{"compound": "Y4PtAg3", "space_group": "Pmm2", "method": "DFT (r2SCAN)", "minimum yttrium–platinum bond distance d_min [Å]": 2.86, "shortest Ag–Ag distance [Å]": 2.94, "minimum platinum–silver bond distance d_min [Å]": 2.96, "minimum yttrium–silver bond distance d_min [Å]": 2.98}
{"compound": "orthorhombic Ca2SnS4", "space_group": "Ama2", "method": "r2SCAN+rVV10", "energy above the ground-state hull [meV per atom]": 79, "energy of cohesion [eV atom⁻¹]": 4.45, "crystal density [g/cc]": 3.21, "spin-orbit-corrected formation energy per atom [eV atom⁻¹]": -1.563, "expt.": "Ca2SnS4 (orthorhombic, Pnma): density = 2.9256 g/cm³ (calculated from X-ray cell)"}